Relaxed structures from a DFT study of Zn at the Σ9 (114)[1-10] symmetric tilt grain boundary in fcc Cu

They can include metastable forms and reference structures, such as a clean host or a free molecule. Learned potentials proposed many of the starting structures, and made any amorphous part.

A periodic cell (Cu215Zn), relaxed in r2SCAN with the first 32 atoms held:
216
Lattice="10.1135 0 0 5.0567 10.727 0 0 0 22.9923" pbc="T T T"
Cu 5.689 7.987 0.037
Cu 8.217 7.987 0.037
Cu 10.745 7.987 0.037
Cu 13.273 7.987 0.037
Cu 3.16 4.641 0.603
Cu 5.689 4.641 0.603
Cu 8.217 4.641 0.603
Cu 10.745 4.641 0.603
Cu 0.632 0.581 1.017
Cu 3.16 0.581 1.017
Cu 5.689 0.581 1.017
Cu 8.217 0.581 1.017
Cu 4.425 6.601 1.585
Cu 6.953 6.601 1.585
Cu 9.481 6.601 1.585
Cu 12.009 6.601 1.585
Cu 0.632 1.237 21.408
Cu 3.16 1.237 21.408
Cu 5.689 1.237 21.408
Cu 8.217 1.237 21.408
Cu 4.425 5.945 21.976
Cu 6.953 5.945 21.976
Cu 9.481 5.945 21.976
Cu 12.009 5.945 21.976
Cu 6.953 10.004 22.389
Cu 9.481 10.004 22.389
Cu 12.009 10.004 22.389
Cu 14.538 10.004 22.389
Cu 1.896 2.623 22.955
Cu 4.425 2.623 22.955
Cu 6.953 2.623 22.955
Cu 9.481 2.623 22.955
Cu 4.425 9.21 2.012
Cu 6.953 9.21 2.012
Cu 9.482 9.21 2.013
Cu 12.01 9.209 2.013
Cu 3.162 2.746 2.145
Cu 5.691 2.746 2.145
Cu 8.22 2.746 2.146
Cu 10.747 2.746 2.146
Cu 3.161 5.034 3.026
Cu 5.691 5.034 3.025
Cu 8.22 5.034 3.027
Cu 10.747 5.034 3.027
Cu 1.897 0.833 3.157
Cu 4.426 0.833 3.156
Cu 6.954 0.834 3.156
Cu 9.482 0.833 3.157
Cu 5.689 7.466 3.575
Cu 8.217 7.467 3.576
Cu 10.746 7.466 3.577
Cu 13.274 7.467 3.576
Cu 1.898 3.261 4.225
Cu 4.426 3.262 4.223
Cu 6.955 3.263 4.223
Cu 9.483 3.261 4.226
Cu 5.691 9.759 4.302
Cu 8.22 9.76 4.303
Cu 10.748 9.76 4.304
Cu 13.276 9.759 4.303
Cu 4.429 5.735 5.041
Cu 6.956 5.735 5.041
Cu 9.485 5.736 5.044
Cu 12.014 5.735 5.044
Cu 3.166 1.406 5.241
Cu 5.692 1.408 5.243
Cu 8.218 1.406 5.241
Cu 10.749 1.404 5.243
Cu 4.43 8.045 5.745
Cu 6.956 8.045 5.745
Cu 9.485 8.047 5.746
Cu 12.015 8.047 5.746
Cu 3.167 3.957 6.246
Cu 5.693 3.956 6.245
Cu 8.22 3.957 6.246
Cu 10.751 3.958 6.247
Cu 6.96 10.354 6.447
Cu 14.541 10.354 6.447
Cu 9.487 10.357 6.45
Cu 12.014 10.357 6.45
Cu 3.17 6.334 7.185
Cu 5.695 6.329 7.186
Cu 8.219 6.334 7.185
Cu 10.752 6.336 7.188
Cu 1.909 2.096 7.261
Cu 4.433 2.1 7.268
Cu 6.957 2.101 7.268
Cu 9.482 2.097 7.26
Cu 5.697 8.618 7.918
Cu 8.226 8.623 7.918
Cu 10.754 8.627 7.917
Cu 13.282 8.624 7.918
Cu 4.434 4.529 8.335
Cu 6.957 4.53 8.335
Cu 9.48 4.542 8.334
Cu 12.025 4.541 8.334
Cu 0.639 0.315 8.463
Cu 3.169 0.324 8.47
Cu 5.696 0.328 8.471
Cu 8.223 0.325 8.47
Cu 3.186 2.614 9.352
Cu 5.695 2.614 9.352
Cu 8.204 2.616 9.351
Zn 10.751 2.615 9.356
Cu 4.433 6.876 9.483
Cu 6.961 6.876 9.483
Cu 9.488 6.884 9.482
Cu 12.019 6.883 9.482
Cu 6.962 9.481 9.912
Cu 9.491 9.484 9.914
Cu 12.017 9.484 9.914
Cu 14.545 9.481 9.912
Cu 3.169 4.778 10.484
Cu 5.697 4.778 10.481
Cu 8.225 4.779 10.484
Cu 10.754 4.799 10.483
Cu 0.638 0.704 10.906
Cu 3.168 0.714 10.896
Cu 5.694 0.718 10.895
Cu 8.221 0.714 10.896
Cu 4.433 2.733 11.541
Cu 6.957 2.733 11.54
Cu 5.696 8.103 11.465
Cu 8.225 8.1 11.464
Cu 10.753 8.098 11.464
Cu 13.281 8.1 11.464
Cu 1.908 2.727 11.553
Cu 9.482 2.728 11.553
Cu 4.435 6.083 12.1
Cu 6.959 6.084 12.1
Cu 9.487 6.084 12.106
Cu 12.021 6.083 12.106
Cu 6.961 10.14 12.521
Cu 9.488 10.141 12.517
Cu 12.012 10.141 12.517
Cu 14.538 10.14 12.521
Cu 3.169 4.125 13.085
Cu 5.695 4.124 13.084
Cu 8.222 4.125 13.084
Cu 10.752 4.126 13.086
Cu 3.167 1.51 13.517
Cu 5.694 1.511 13.515
Cu 8.22 1.51 13.516
Cu 10.75 1.509 13.52
Cu 4.432 7.976 13.646
Cu 6.961 7.976 13.646
Cu 9.489 7.978 13.647
Cu 12.017 7.978 13.647
Cu 4.432 5.69 14.526
Cu 6.959 5.69 14.526
Cu 9.487 5.69 14.528
Cu 12.017 5.69 14.528
Cu 5.694 9.888 14.66
Cu 8.223 9.889 14.661
Cu 10.751 9.891 14.66
Cu 13.278 9.889 14.661
Cu 1.903 3.256 15.075
Cu 4.431 3.257 15.076
Cu 6.959 3.257 15.076
Cu 9.487 3.256 15.075
Cu 5.695 7.463 15.724
Cu 8.223 7.464 15.725
Cu 10.751 7.464 15.725
Cu 13.28 7.464 15.725
Cu 1.9 0.963 15.806
Cu 4.428 0.964 15.807
Cu 6.957 0.964 15.807
Cu 9.485 0.963 15.806
Cu 3.166 4.99 16.543
Cu 5.694 4.99 16.542
Cu 8.222 4.99 16.543
Cu 10.751 4.989 16.543
Cu 4.427 9.317 16.748
Cu 6.956 9.317 16.748
Cu 9.485 9.318 16.748
Cu 12.012 9.317 16.748
Cu 3.163 2.68 17.247
Cu 5.692 2.68 17.246
Cu 8.22 2.68 17.247
Cu 10.748 2.679 17.246
Cu 4.428 6.768 17.747
Cu 6.956 6.768 17.747
Cu 9.484 6.768 17.747
Cu 12.013 6.768 17.747
Cu 0.632 0.369 17.951
Cu 3.161 0.369 17.951
Cu 5.689 0.369 17.951
Cu 8.218 0.369 17.951
Cu 4.427 4.396 18.688
Cu 6.955 4.396 18.688
Cu 9.484 4.396 18.688
Cu 12.012 4.396 18.688
Cu 5.689 8.622 18.77
Cu 8.217 8.622 18.77
Cu 10.746 8.622 18.77
Cu 13.274 8.622 18.77
Cu 1.896 2.103 19.417
Cu 4.425 2.103 19.417
Cu 6.953 2.103 19.417
Cu 9.481 2.103 19.417
Cu 3.161 6.196 19.835
Cu 5.689 6.196 19.835
Cu 8.218 6.196 19.835
Cu 10.746 6.196 19.835
Cu 6.952 10.397 19.966
Cu 9.48 10.397 19.966
Cu 12.009 10.397 19.967
Cu 14.537 10.397 19.966
Cu 4.424 8.109 20.847
Cu 6.952 8.109 20.847
Cu 9.481 8.109 20.848
Cu 12.009 8.109 20.848
Cu 3.161 3.847 20.98
Cu 5.689 3.847 20.98
Cu 8.218 3.847 20.98
Cu 10.746 3.847 20.98

A periodic cell (Cu215Zn), relaxed in r2SCAN with the first 32 atoms held:
216
Lattice="10.1135 0 0 5.0567 10.727 0 0 0 22.9923" pbc="T T T"
Cu 5.689 7.987 0.037
Cu 8.217 7.987 0.037
Cu 10.745 7.987 0.037
Cu 13.273 7.987 0.037
Cu 3.16 4.641 0.603
Cu 5.689 4.641 0.603
Cu 8.217 4.641 0.603
Cu 10.745 4.641 0.603
Cu 0.632 0.581 1.017
Cu 3.16 0.581 1.017
Cu 5.689 0.581 1.017
Cu 8.217 0.581 1.017
Cu 4.425 6.601 1.585
Cu 6.953 6.601 1.585
Cu 9.481 6.601 1.585
Cu 12.009 6.601 1.585
Cu 0.632 1.237 21.408
Cu 3.16 1.237 21.408
Cu 5.689 1.237 21.408
Cu 8.217 1.237 21.408
Cu 4.425 5.945 21.976
Cu 6.953 5.945 21.976
Cu 9.481 5.945 21.976
Cu 12.009 5.945 21.976
Cu 6.953 10.004 22.389
Cu 9.481 10.004 22.389
Cu 12.009 10.004 22.389
Cu 14.538 10.004 22.389
Cu 1.896 2.623 22.955
Cu 4.425 2.623 22.955
Cu 6.953 2.623 22.955
Cu 9.481 2.623 22.955
Cu 4.425 9.21 2.013
Cu 6.953 9.21 2.013
Cu 9.482 9.21 2.013
Cu 12.01 9.21 2.013
Cu 3.162 2.746 2.144
Cu 5.69 2.746 2.145
Cu 8.219 2.746 2.145
Cu 10.747 2.746 2.145
Cu 3.162 5.034 3.025
Cu 5.69 5.034 3.025
Cu 8.218 5.034 3.026
Cu 10.746 5.034 3.025
Cu 1.897 0.834 3.159
Cu 4.426 0.834 3.159
Cu 6.954 0.834 3.159
Cu 9.482 0.834 3.159
Cu 5.689 7.467 3.575
Cu 8.217 7.467 3.575
Cu 10.745 7.467 3.575
Cu 13.274 7.467 3.575
Cu 1.898 3.261 4.222
Cu 4.426 3.261 4.223
Cu 6.955 3.261 4.223
Cu 9.483 3.261 4.222
Cu 5.691 9.76 4.303
Cu 8.22 9.76 4.304
Cu 10.748 9.76 4.305
Cu 13.276 9.76 4.304
Cu 4.428 5.735 5.041
Cu 6.956 5.734 5.041
Cu 9.485 5.734 5.041
Cu 12.013 5.734 5.04
Cu 3.164 1.408 5.247
Cu 5.692 1.407 5.247
Cu 8.221 1.407 5.247
Cu 10.749 1.408 5.246
Cu 4.429 8.046 5.744
Cu 6.957 8.046 5.744
Cu 9.485 8.045 5.745
Cu 12.014 8.045 5.745
Cu 3.165 3.956 6.244
Cu 5.693 3.956 6.245
Cu 8.222 3.956 6.244
Cu 10.75 3.955 6.244
Cu 6.957 10.356 6.449
Cu 14.543 10.356 6.449
Cu 9.485 10.355 6.45
Cu 12.015 10.355 6.45
Cu 3.167 6.329 7.183
Cu 5.695 6.33 7.186
Cu 8.222 6.329 7.183
Cu 10.752 6.328 7.183
Cu 1.902 2.103 7.269
Cu 4.43 2.103 7.269
Cu 6.96 2.103 7.269
Cu 9.488 2.103 7.269
Cu 5.697 8.623 7.915
Cu 8.221 8.623 7.914
Cu 10.753 8.623 7.914
Cu 13.285 8.623 7.914
Cu 4.432 4.529 8.333
Cu 6.96 4.529 8.333
Cu 9.489 4.526 8.332
Cu 12.017 4.526 8.333
Cu 0.638 0.328 8.467
Cu 3.164 0.33 8.465
Cu 5.695 0.331 8.465
Cu 8.226 0.33 8.465
Cu 3.167 2.616 9.348
Cu 5.694 2.617 9.348
Cu 8.223 2.616 9.348
Cu 10.752 2.614 9.349
Cu 4.435 6.878 9.479
Cu 6.958 6.879 9.479
Cu 9.481 6.869 9.46
Cu 12.027 6.868 9.46
Cu 6.958 9.489 9.91
Cu 9.481 9.493 9.902
Cu 12.025 9.492 9.902
Cu 14.548 9.488 9.91
Cu 3.172 4.779 10.476
Cu 5.698 4.779 10.476
Cu 8.223 4.78 10.475
Cu 10.754 4.782 10.477
Cu 0.637 0.722 10.894
Cu 3.163 0.722 10.892
Cu 5.694 0.721 10.891
Cu 8.226 0.721 10.892
Cu 1.902 2.74 11.532
Cu 4.431 2.736 11.531
Cu 6.959 2.737 11.531
Cu 9.487 2.741 11.531
Cu 5.696 8.098 11.46
Cu 8.214 8.097 11.459
Zn 10.753 8.09 11.45
Cu 13.291 8.097 11.46
Cu 4.437 6.077 12.101
Cu 6.958 6.077 12.101
Cu 9.48 6.068 12.109
Cu 12.029 6.067 12.109
Cu 6.956 10.142 12.513
Cu 14.544 10.141 12.513
Cu 9.48 10.158 12.523
Cu 12.02 10.157 12.523
Cu 3.169 4.115 13.086
Cu 5.695 4.118 13.083
Cu 8.221 4.116 13.086
Cu 10.751 4.117 13.087
Cu 3.163 1.516 13.513
Cu 5.694 1.517 13.513
Cu 8.225 1.516 13.513
Cu 10.75 1.511 13.511
Cu 4.434 7.976 13.645
Cu 6.958 7.976 13.645
Cu 9.481 7.978 13.653
Cu 12.024 7.977 13.653
Cu 4.43 5.688 14.525
Cu 6.959 5.688 14.525
Cu 9.488 5.686 14.53
Cu 12.016 5.686 14.53
Cu 5.694 9.89 14.657
Cu 8.219 9.892 14.659
Cu 10.751 9.891 14.659
Cu 13.282 9.891 14.659
Cu 1.902 3.256 15.079
Cu 4.431 3.257 15.079
Cu 6.959 3.257 15.079
Cu 9.488 3.256 15.079
Cu 5.694 7.462 15.724
Cu 8.22 7.462 15.727
Cu 10.751 7.462 15.726
Cu 13.282 7.462 15.727
Cu 1.899 0.963 15.806
Cu 4.427 0.964 15.805
Cu 6.958 0.964 15.805
Cu 9.486 0.963 15.806
Cu 3.166 4.99 16.544
Cu 5.694 4.991 16.543
Cu 8.221 4.989 16.544
Cu 10.751 4.989 16.546
Cu 4.428 9.317 16.747
Cu 6.955 9.317 16.747
Cu 9.483 9.317 16.745
Cu 12.013 9.317 16.745
Cu 3.163 2.68 17.248
Cu 5.692 2.68 17.247
Cu 8.22 2.679 17.248
Cu 10.749 2.679 17.248
Cu 4.428 6.768 17.749
Cu 6.956 6.768 17.748
Cu 9.484 6.768 17.748
Cu 12.013 6.768 17.748
Cu 5.689 0.368 17.948
Cu 0.633 0.369 17.951
Cu 3.161 0.369 17.95
Cu 8.218 0.368 17.95
Cu 4.428 4.396 18.689
Cu 6.955 4.396 18.689
Cu 9.484 4.396 18.69
Cu 12.012 4.396 18.69
Cu 5.689 8.623 18.77
Cu 8.217 8.623 18.769
Cu 10.745 8.623 18.768
Cu 13.274 8.623 18.769
Cu 1.896 2.102 19.417
Cu 4.425 2.102 19.417
Cu 6.953 2.102 19.416
Cu 9.481 2.102 19.417
Cu 3.161 6.196 19.835
Cu 5.69 6.196 19.835
Cu 8.218 6.196 19.835
Cu 10.746 6.196 19.835
Cu 6.952 10.397 19.966
Cu 9.48 10.397 19.966
Cu 12.008 10.397 19.966
Cu 14.536 10.397 19.966
Cu 4.423 8.109 20.847
Cu 6.952 8.109 20.847
Cu 9.48 8.109 20.847
Cu 12.008 8.109 20.847
Cu 3.162 3.847 20.98
Cu 5.69 3.847 20.98
Cu 8.218 3.847 20.98
Cu 10.747 3.847 20.98

A periodic cell (Cu215Zn), relaxed in r2SCAN with the first 32 atoms held:
216
Lattice="10.1135 0 0 5.0567 10.727 0 0 0 22.9923" pbc="T T T"
Cu 5.689 7.987 0.037
Cu 8.217 7.987 0.037
Cu 10.745 7.987 0.037
Cu 13.273 7.987 0.037
Cu 3.16 4.641 0.603
Cu 5.689 4.641 0.603
Cu 8.217 4.641 0.603
Cu 10.745 4.641 0.603
Cu 0.632 0.581 1.017
Cu 3.16 0.581 1.017
Cu 5.689 0.581 1.017
Cu 8.217 0.581 1.017
Cu 4.425 6.601 1.585
Cu 6.953 6.601 1.585
Cu 9.481 6.601 1.585
Cu 12.009 6.601 1.585
Cu 0.632 1.237 21.408
Cu 3.16 1.237 21.408
Cu 5.689 1.237 21.408
Cu 8.217 1.237 21.408
Cu 4.425 5.945 21.976
Cu 6.953 5.945 21.976
Cu 9.481 5.945 21.976
Cu 12.009 5.945 21.976
Cu 6.953 10.004 22.389
Cu 9.481 10.004 22.389
Cu 12.009 10.004 22.389
Cu 14.538 10.004 22.389
Cu 1.896 2.623 22.955
Cu 4.425 2.623 22.955
Cu 6.953 2.623 22.955
Cu 9.481 2.623 22.955
Cu 4.425 9.21 2.012
Cu 6.954 9.21 2.012
Cu 9.482 9.211 2.012
Cu 12.01 9.211 2.013
Cu 3.163 2.746 2.145
Cu 5.691 2.746 2.145
Cu 8.219 2.746 2.145
Cu 10.747 2.746 2.145
Cu 3.162 5.034 3.025
Cu 5.69 5.034 3.026
Cu 8.218 5.034 3.026
Cu 10.746 5.034 3.025
Cu 1.897 0.835 3.158
Cu 4.426 0.835 3.159
Cu 6.954 0.835 3.16
Cu 9.482 0.835 3.159
Cu 5.689 7.467 3.575
Cu 8.217 7.467 3.575
Cu 10.745 7.467 3.575
Cu 13.274 7.467 3.575
Cu 1.898 3.262 4.222
Cu 4.427 3.262 4.223
Cu 6.955 3.262 4.224
Cu 9.483 3.262 4.223
Cu 5.692 9.761 4.303
Cu 8.219 9.761 4.303
Cu 10.748 9.76 4.304
Cu 13.277 9.76 4.304
Cu 4.428 5.735 5.042
Cu 6.957 5.735 5.043
Cu 9.485 5.735 5.042
Cu 12.013 5.734 5.04
Cu 3.164 1.409 5.246
Cu 5.692 1.408 5.248
Cu 8.221 1.408 5.248
Cu 10.749 1.409 5.245
Cu 4.431 8.045 5.742
Cu 6.957 8.047 5.745
Cu 9.483 8.046 5.742
Cu 12.014 8.045 5.744
Cu 3.164 3.956 6.245
Cu 5.693 3.957 6.247
Cu 8.222 3.957 6.247
Cu 10.751 3.956 6.245
Cu 6.957 10.358 6.449
Cu 9.482 10.357 6.448
Cu 12.014 10.357 6.449
Cu 14.546 10.357 6.448
Cu 3.166 6.328 7.186
Cu 5.694 6.332 7.187
Cu 8.224 6.332 7.187
Cu 10.753 6.328 7.186
Cu 1.903 2.101 7.27
Cu 4.429 2.104 7.269
Cu 6.959 2.104 7.27
Cu 9.49 2.104 7.269
Cu 5.701 8.624 7.916
Cu 8.221 8.625 7.916
Cu 10.743 8.621 7.904
Cu 13.293 8.621 7.904
Cu 4.431 4.529 8.334
Cu 6.96 4.532 8.334
Cu 9.489 4.529 8.334
Cu 12.017 4.523 8.334
Cu 0.641 0.327 8.471
Cu 3.164 0.328 8.471
Cu 5.687 0.334 8.465
Cu 8.232 0.334 8.465
Cu 5.696 2.62 9.348
Cu 8.223 2.619 9.348
Cu 3.168 2.614 9.35
Cu 10.751 2.614 9.35
Cu 4.435 6.876 9.481
Cu 6.961 6.881 9.48
Cu 9.488 6.878 9.48
Cu 12.018 6.86 9.48
Cu 6.961 9.486 9.918
Cu 9.477 9.485 9.917
Zn 12.017 9.475 9.913
Cu 14.558 9.484 9.916
Cu 3.17 4.781 10.477
Cu 5.699 4.783 10.476
Cu 8.225 4.784 10.476
Cu 10.753 4.782 10.477
Cu 0.64 0.723 10.898
Cu 3.163 0.724 10.898
Cu 5.686 0.732 10.902
Cu 8.231 0.731 10.902
Cu 1.902 2.743 11.532
Cu 4.428 2.747 11.531
Cu 6.959 2.743 11.532
Cu 9.49 2.747 11.531
Cu 5.7 8.09 11.465
Cu 8.222 8.09 11.465
Cu 10.746 8.084 11.473
Cu 13.289 8.084 11.473
Cu 4.436 6.072 12.105
Cu 6.962 6.074 12.105
Cu 9.488 6.072 12.105
Cu 12.019 6.072 12.106
Cu 6.957 10.137 12.513
Cu 9.484 10.137 12.515
Cu 12.014 10.146 12.525
Cu 14.544 10.137 12.515
Cu 3.166 4.118 13.088
Cu 5.695 4.118 13.087
Cu 8.223 4.118 13.087
Cu 10.752 4.118 13.088
Cu 3.165 1.511 13.509
Cu 5.693 1.512 13.509
Cu 8.223 1.511 13.51
Cu 10.751 1.51 13.51
Cu 4.434 7.973 13.648
Cu 6.961 7.973 13.647
Cu 9.487 7.973 13.648
Cu 12.017 7.973 13.648
Cu 4.431 5.686 14.528
Cu 6.96 5.686 14.528
Cu 9.488 5.686 14.528
Cu 12.016 5.686 14.529
Cu 5.695 9.888 14.658
Cu 8.221 9.889 14.657
Cu 10.749 9.887 14.659
Cu 13.281 9.887 14.659
Cu 1.903 3.254 15.079
Cu 4.431 3.254 15.078
Cu 6.959 3.254 15.078
Cu 9.487 3.254 15.078
Cu 5.695 7.461 15.725
Cu 8.223 7.461 15.725
Cu 10.751 7.461 15.725
Cu 13.28 7.461 15.725
Cu 1.9 0.961 15.805
Cu 4.428 0.961 15.804
Cu 6.957 0.961 15.803
Cu 9.485 0.961 15.804
Cu 3.166 4.988 16.545
Cu 5.694 4.989 16.544
Cu 8.223 4.988 16.544
Cu 10.751 4.988 16.544
Cu 4.428 9.316 16.746
Cu 6.956 9.316 16.747
Cu 9.484 9.316 16.746
Cu 12.012 9.316 16.746
Cu 3.164 2.678 17.247
Cu 5.692 2.678 17.247
Cu 8.22 2.678 17.247
Cu 10.748 2.678 17.247
Cu 4.428 6.768 17.748
Cu 6.956 6.768 17.747
Cu 9.485 6.767 17.748
Cu 12.013 6.767 17.747
Cu 0.632 0.368 17.95
Cu 3.161 0.368 17.95
Cu 5.689 0.368 17.949
Cu 8.217 0.367 17.95
Cu 4.427 4.395 18.689
Cu 6.956 4.395 18.688
Cu 9.484 4.395 18.689
Cu 12.012 4.395 18.689
Cu 5.689 8.622 18.77
Cu 8.217 8.622 18.77
Cu 10.746 8.622 18.769
Cu 13.274 8.622 18.769
Cu 1.896 2.102 19.416
Cu 4.425 2.101 19.417
Cu 6.953 2.101 19.417
Cu 9.481 2.101 19.416
Cu 3.161 6.195 19.835
Cu 5.69 6.195 19.835
Cu 8.218 6.196 19.835
Cu 10.746 6.195 19.835
Cu 6.952 10.396 19.966
Cu 9.48 10.396 19.966
Cu 12.008 10.396 19.966
Cu 14.537 10.396 19.966
Cu 4.423 8.109 20.847
Cu 6.952 8.109 20.847
Cu 9.48 8.109 20.847
Cu 12.008 8.109 20.847
Cu 3.162 3.847 20.98
Cu 5.69 3.847 20.98
Cu 8.218 3.847 20.98
Cu 10.747 3.847 20.98

A slab (Cu215Zn), relaxed in r2SCAN with the first 32 atoms held:
216
Lattice="10.1135 0 0 5.0567 10.727 0 0 0 35.8" pbc="T T F"
Cu 0.633 1.252 16.306
Cu 3.161 1.252 16.306
Cu 5.69 1.252 16.306
Cu 8.218 1.252 16.306
Cu 4.426 5.955 16.878
Cu 6.954 5.955 16.878
Cu 9.482 5.955 16.878
Cu 12.01 5.955 16.878
Cu 6.954 10.02 17.302
Cu 9.482 10.02 17.302
Cu 12.01 10.02 17.302
Cu 14.539 10.02 17.302
Cu 1.897 2.639 17.849
Cu 4.426 2.639 17.849
Cu 6.954 2.639 17.849
Cu 9.482 2.639 17.849
Cu 5.69 8.003 17.95
Cu 8.218 8.003 17.95
Cu 10.746 8.003 17.95
Cu 13.274 8.003 17.95
Cu 3.161 4.656 18.496
Cu 5.69 4.656 18.496
Cu 8.218 4.656 18.496
Cu 10.746 4.656 18.496
Cu 0.633 0.592 18.92
Cu 3.161 0.592 18.92
Cu 5.69 0.592 18.92
Cu 8.218 0.592 18.92
Cu 4.426 6.616 19.492
Cu 6.954 6.616 19.492
Cu 9.482 6.616 19.492
Cu 12.01 6.616 19.492
Cu 5.682 8.277 6.5
Cu 8.21 8.277 6.499
Cu 10.739 8.277 6.5
Cu 13.267 8.277 6.5
Cu 4.418 6.104 6.949
Cu 6.947 6.104 6.949
Cu 9.475 6.104 6.949
Cu 12.003 6.104 6.949
Cu 6.946 10.294 7.475
Cu 9.474 10.294 7.475
Cu 12.003 10.293 7.475
Cu 14.531 10.293 7.475
Cu 3.153 4.06 7.903
Cu 5.681 4.06 7.903
Cu 8.21 4.06 7.903
Cu 10.738 4.06 7.903
Cu 4.417 8.009 8.54
Cu 6.946 8.009 8.54
Cu 9.474 8.009 8.54
Cu 12.002 8.009 8.54
Cu 3.152 1.515 8.579
Cu 5.681 1.515 8.579
Cu 8.21 1.515 8.579
Cu 10.738 1.515 8.579
Cu 4.416 5.663 9.336
Cu 6.944 5.663 9.336
Cu 9.473 5.663 9.337
Cu 12.001 5.663 9.337
Cu 5.683 9.897 9.589
Cu 8.211 9.897 9.589
Cu 10.74 9.897 9.589
Cu 13.268 9.897 9.589
Cu 1.889 3.264 9.945
Cu 4.417 3.264 9.946
Cu 6.946 3.264 9.945
Cu 9.474 3.264 9.945
Cu 5.682 7.437 10.585
Cu 8.211 7.437 10.585
Cu 10.739 7.437 10.585
Cu 13.267 7.437 10.585
Cu 1.893 0.964 10.775
Cu 4.421 0.964 10.775
Cu 6.95 0.964 10.775
Cu 9.479 0.964 10.775
Cu 3.155 5.005 11.398
Cu 5.683 5.005 11.398
Cu 8.211 5.005 11.398
Cu 10.74 5.005 11.399
Cu 4.422 9.293 11.661
Cu 6.951 9.294 11.661
Cu 9.479 9.293 11.661
Cu 12.007 9.293 11.661
Cu 3.16 2.7 12.143
Cu 5.688 2.7 12.144
Cu 8.217 2.7 12.143
Cu 10.745 2.7 12.143
Cu 4.423 6.779 12.631
Cu 6.952 6.779 12.631
Cu 9.48 6.779 12.631
Cu 12.008 6.779 12.631
Cu 0.633 0.368 12.876
Cu 3.162 0.368 12.876
Cu 5.69 0.368 12.875
Cu 8.219 0.368 12.876
Cu 4.426 4.416 13.567
Cu 6.954 4.416 13.567
Cu 9.482 4.416 13.567
Cu 12.011 4.416 13.567
Cu 5.69 8.622 13.688
Cu 8.219 8.623 13.688
Cu 10.747 8.623 13.688
Cu 13.275 8.622 13.688
Cu 1.899 2.12 14.314
Cu 4.427 2.12 14.314
Cu 6.956 2.12 14.314
Cu 9.484 2.12 14.314
Cu 3.162 6.211 14.731
Cu 5.691 6.21 14.731
Cu 8.219 6.211 14.731
Cu 10.747 6.211 14.731
Cu 6.956 10.402 14.882
Cu 9.485 10.402 14.882
Cu 12.013 10.402 14.882
Cu 14.541 10.402 14.882
Cu 4.426 8.118 15.766
Cu 6.954 8.118 15.766
Cu 9.482 8.118 15.766
Cu 12.011 8.118 15.766
Cu 3.16 3.863 15.871
Cu 5.688 3.863 15.87
Cu 8.217 3.863 15.871
Cu 10.745 3.863 15.871
Cu 4.425 9.227 19.928
Cu 6.953 9.227 19.928
Cu 9.482 9.227 19.926
Cu 12.009 9.227 19.926
Cu 3.162 2.755 20.032
Cu 5.689 2.755 20.033
Cu 8.218 2.755 20.032
Cu 10.746 2.755 20.033
Cu 3.164 5.039 20.915
Cu 5.692 5.039 20.916
Cu 8.22 5.039 20.916
Cu 10.749 5.039 20.916
Cu 1.897 0.848 21.068
Cu 4.425 0.848 21.068
Cu 6.955 0.848 21.068
Cu 9.483 0.848 21.068
Cu 5.692 7.483 21.485
Cu 8.22 7.483 21.484
Cu 10.748 7.483 21.484
Cu 13.277 7.483 21.483
Cu 1.897 3.26 22.11
Cu 4.425 3.259 22.11
Cu 6.955 3.259 22.11
Cu 9.483 3.26 22.11
Cu 5.689 9.78 22.232
Cu 8.219 9.78 22.23
Cu 10.746 9.779 22.229
Cu 13.274 9.78 22.229
Cu 4.425 5.73 22.922
Cu 6.955 5.73 22.922
Cu 9.483 5.731 22.923
Cu 12.011 5.731 22.923
Cu 3.157 1.416 23.17
Cu 5.687 1.416 23.165
Cu 8.217 1.416 23.17
Cu 10.744 1.416 23.17
Cu 4.424 8.063 23.653
Cu 6.953 8.063 23.653
Cu 9.481 8.063 23.654
Cu 12.01 8.063 23.654
Cu 3.157 3.928 24.139
Cu 5.686 3.93 24.136
Cu 8.216 3.928 24.14
Cu 10.743 3.928 24.14
Cu 6.948 10.366 24.399
Cu 9.477 10.368 24.398
Cu 12.002 10.368 24.398
Cu 14.531 10.366 24.399
Cu 3.159 6.328 25.022
Cu 5.686 6.327 25.021
Cu 8.213 6.329 25.023
Cu 10.743 6.327 25.024
Cu 1.889 2.071 25.221
Cu 4.419 2.074 25.212
Cu 6.944 2.073 25.212
Cu 9.475 2.071 25.221
Cu 10.738 8.627 25.849
Cu 5.681 8.625 25.851
Cu 8.21 8.629 25.852
Cu 13.266 8.628 25.852
Cu 4.42 4.535 26.207
Cu 6.946 4.534 26.208
Cu 9.474 4.539 26.209
Cu 12.006 4.539 26.209
Cu 0.622 0.298 26.464
Cu 3.152 0.3 26.461
Cu 5.679 0.3 26.463
Cu 8.206 0.3 26.46
Cu 4.417 6.877 27.217
Cu 6.946 6.877 27.218
Cu 9.473 6.88 27.219
Cu 12.002 6.88 27.219
Cu 3.155 2.649 27.258
Cu 5.681 2.645 27.259
Cu 8.208 2.648 27.258
Cu 10.738 2.653 27.259
Cu 6.951 9.412 27.896
Cu 9.476 9.42 27.894
Cu 11.999 9.42 27.894
Cu 14.523 9.412 27.897
Cu 3.153 4.931 28.324
Cu 5.682 4.933 28.323
Cu 8.21 4.931 28.323
Cu 10.738 4.934 28.323
Cu 3.173 0.74 28.854
Cu 5.683 0.741 28.85
Cu 8.193 0.74 28.854
Zn 0.626 0.693 28.965
Cu 1.893 2.916 29.305
Cu 4.42 2.918 29.301
Cu 6.944 2.918 29.301
Cu 9.471 2.916 29.304
